{"compound": "WO(SO4)2", "space_group": "P21/c", "method": "r²SCAN+rVV10", "heat of formation [eV per atom]": -1.59}
{"compound": "OPYZn", "space_group": "R-3m, #166", "method": "DFT-r2SCAN", "heat of formation [eV per atom]": -2.09}